DFT results

Calculations on intermetallic LaGaAl (space group C2/m, no. 12) with r2SCAN yield a phonon-limited resistivity at 300 K of 65.6 μΩ cm.
Calculations on TiVAlN (space group P-6m2) (on the lattice of TiTaAlN) with PBEsol yield a phonon-limited resistivity at 300 K of 51.4 μΩ cm.
Calculations on intermetallic Sc3WRu4 (space group P4/mmm, no. 123) with PBEsol yield a phonon-limited resistivity at 300 K of 9.9 μΩ cm.
Calculations on intermetallic InZr2Ti (space group P4/mmm, no. 123) with PBEsol yield a phonon-limited resistivity at 300 K of 42.8 μΩ cm.